amorphous InGaZnO4 of low density (5.24 g/cm³), Zn atom (neighbours O at 1.92, 1.96, 2.04 and 2.21 Å; nearest metal Zn at 2.87 Å; 3.07 Å from the defect) at an O vacancy (charge +2; the missing O was bonded to 2 In and 2 Zn; nearest metals Zn at 2.3 Å, Zn at 3.1 Å, In at 3.1 Å and In at 3.2 Å) | r²SCAN (remark: such values missed their lab check; a learned potential made the glass) | C_Q(⁶⁷Zn): -25.5 MHz | electric field gradient asymmetry parameter: 0.24